Computed values

Q: What does RPBE give for rhombohedral Zr3C2 (space group R-3c, #167)?
A: The average DOS within approximately ±0.4 eV of the Fermi level is 0.603 states/eV per atom.

Task: estimate the GGA-PBE result for Pb substituting for Al (next to 4 Al and 8 Pt) in Pt5Al3 (space group Pbam) (1 in 12).
Answer: average DOS within approximately ±0.4 eV of the Fermi level 0.308 states/eV per atom

Task: estimate the GGA-PBEsol result for neutral Zr on the Ni site (ZrNi) in cubic ZrNi2 (space group Fd-3m, #227) (calculated in a cell of 24 atoms).
Answer: average DOS within approximately ±0.4 eV of the Fermi level 1.016 states/eV per atom

Q: What does GGA-PBEsol give for a Bi atom occupying a Ta lattice site (BiTa) (site 2 of 2) in hexagonal Ta3WN4 (space group P-6m2, #187) (site fraction 1/12)?
A: The average DOS within approximately ±0.4 eV of the Fermi level is 0.259 states/eV per atom.

Q: What does GGA-PBE give for a S atom occupying a P lattice site (SP) in trigonal Ga3NPAs (space group P3m1, #156) (site fraction 1/4)?
A: The average DOS within approximately ±0.4 eV of the Fermi level is 0.086 states/eV per atom.

Q: What does r²SCAN give for monoclinic TaNbAl6 (space group C2/m, #12)?
A: The average DOS within approximately ±0.4 eV of the Fermi level is 0.140 states/eV per atom.

Task: estimate the GGA-PBE result for hexagonal RhCo (space group P-6m2, #187).
Answer: average DOS within approximately ±0.4 eV of the Fermi level 1.200 states/eV per atom, electron spin polarization in an energy window around E_F -17.23 % and largest on-site spin moment 1.970 Bohr magnetons

Q: What does GGA-PBEsol give for D022 NbAl3?
A: The average DOS within approximately ±0.4 eV of the Fermi level is 0.151 states/eV per atom.

Q: What does DFT-LDA give for a neutral Si vacancy in Si4Sn3Ge (space group P-43m) (32-atom cell)?
A: The average DOS within approximately ±0.4 eV of the Fermi level is 0.209 states/eV per atom.

Task: estimate the rev-vdW-DF2 result for an As atom occupying a S lattice site (AsS) (next to 3 Ta) in trigonal TaMoS2Se2 (space group P3m1, #156) (site fraction 1/8).
Answer: average DOS within approximately ±0.4 eV of the Fermi level 0.379 states/eV per atom

Task: estimate the GGA-PBEsol result for a neutral N vacancy (site 2 of 2) in β-Nb2N (space group P-31m) (27-atom cell).
Answer: average DOS within approximately ±0.4 eV of the Fermi level 0.502 states/eV per atom

Task: estimate the GGA-PBEsol result for an Ag atom occupying an Ir lattice site (AgIr) in tetragonal LaIrSi3 (space group I4mm, #107) (site fraction 1/5).
Answer: average DOS within approximately ±0.4 eV of the Fermi level 0.335 states/eV per atom

Task: estimate the GGA-PBE result for Nb substituting for Zr (15-fold site) in Zr2TiPtSi4 (space group Pm) (12.5% Nb).
Answer: average DOS within approximately ±0.4 eV of the Fermi level 0.533 states/eV per atom

Q: What does DFT-LDA give for neutral Sn on the Au site (SnAu) (next to 9 Au and 3 Sn) in rhombohedral Au5Sn (space group R32, #155) (calculated in a cell of 24 atoms) (remark: doubtful)?
A: The average DOS within approximately ±0.4 eV of the Fermi level is 0.298 states/eV per atom.

Task: estimate the GGA-PBE result for an O atom occupying a C lattice site (O(C)) in trigonal TaVC (space group P3m1, #156) (site fraction 1/9).
Answer: average DOS within approximately ±0.4 eV of the Fermi level 0.496 states/eV per atom

Task: estimate the r²SCAN result for HfZrN (space group Pmn21).
Answer: average DOS within approximately ±0.4 eV of the Fermi level 0.416 states/eV per atom

Task: estimate the WC result for cubic BaReO3 (space group Pm-3m, #221).
Answer: average DOS within approximately ±0.4 eV of the Fermi level 0.556 states/eV per atom

Q: What does revPBE give for a Bi atom occupying a Mo lattice site (BiMo) (site 2 of 2) in δ-MoN (space group P6_3mc, #186) (site fraction 1/16)?
A: The average DOS within approximately ±0.4 eV of the Fermi level is 0.452 states/eV per atom.

Q: What does GGA-PBEsol give for Ge substituting for Sn (4-fold site) in BaSn5 (space group P6/mmm) (20% Ge)?
A: The average DOS within approximately ±0.4 eV of the Fermi level is 0.470 states/eV per atom.

Task: estimate the GGA-PBEsol result for an Al atom occupying a Si lattice site (AlSi) (site 1 of 2) in monoclinic La2Pt3AuSi4 (space group C2, #5) (site fraction 1/12).
Answer: average DOS within approximately ±0.4 eV of the Fermi level 0.403 states/eV per atom

Task: estimate the GGA-PBE result for a neutral Zr vacancy (site 3 of 3) in Zr10Al6O (space group P-31m) (34-atom cell).
Answer: average DOS within approximately ±0.4 eV of the Fermi level 0.905 states/eV per atom

Task: estimate the DFT-LDA result for the neutral H vacancy (VH) in trigonal Na2H (space group P-3m1, #164) (calculated in a cell of 27 atoms).
Answer: average DOS within approximately ±0.4 eV of the Fermi level 0.200 states/eV per atom

Task: estimate the WC result for the neutral Sn vacancy (VSn) in trigonal SnSi2Ge3 (space group P3m1, #156) (calculated in a cell of 24 atoms).
Answer: average DOS within approximately ±0.4 eV of the Fermi level 0.255 states/eV per atom

Q: What does r²SCAN give for the neutral In vacancy (VIn) (next to 1 P and 3 Sb) in trigonal In2PSb (space group P3m1, #156) (calculated in a cell of 36 atoms) (remark: doubtful)?
A: The average DOS within approximately ±0.4 eV of the Fermi level is 0.192 states/eV per atom.

Q: What does DFT-LDA give for an In atom occupying a Cd lattice site (InCd) (next to 6 Cd, 1 Ge and 1 Si) in tetragonal Ca2Cd6SiGe (space group P4mm, #99) (dopant: In, 16.7%)?
A: The average DOS within approximately ±0.4 eV of the Fermi level is 0.364 states/eV per atom.

Task: estimate the GGA-PBEsol result for a Pb atom occupying a Zr lattice site (PbZr) (3-fold site) in hexagonal ZrMoN2 (space group P-6, #174) (dopant: Pb, 11.1%).
Answer: average DOS within approximately ±0.4 eV of the Fermi level 0.282 states/eV per atom

Task: estimate the GFN1-xTB (tight binding) result for P substituting for S (site 1 of 4) in TaMo3S8 (space group Pmm2) (1 in 16).
Answer: average DOS within approximately ±0.4 eV of the Fermi level 0.301 states/eV per atom

Task: estimate the GGA-PBEsol result for a S atom occupying an As lattice site (SAs) in trigonal GaAlNAs (space group P3m1, #156) (dopant: S, 25%).
Answer: average DOS within approximately ±0.4 eV of the Fermi level 0.163 states/eV per atom

Q: What does GGA-PBE give for neutral Al on the Nb site (AlNb) in tetragonal NbCo2Al (space group P4/mmm, #123) (calculated in a cell of 32 atoms)?
A: The average DOS within approximately ±0.4 eV of the Fermi level is 0.780 states/eV per atom.

Task: estimate the r²SCAN result for Pt substituting for Pd in PdNiSi (space group P-62m) (11.1% Pt).
Answer: average DOS within approximately ±0.4 eV of the Fermi level 0.232 states/eV per atom

Task: estimate the r²SCAN result for orthorhombic MgCdZr2Ni4In2 (space group Amm2, #38).
Answer: average DOS within approximately ±0.4 eV of the Fermi level 0.564 states/eV per atom

Task: estimate the GGA-PBE result for neutral Te on the Pt site (TePt) in 1T-PtTe2 (calculated in a cell of 27 atoms).
Answer: average DOS within approximately ±0.4 eV of the Fermi level 0.425 states/eV per atom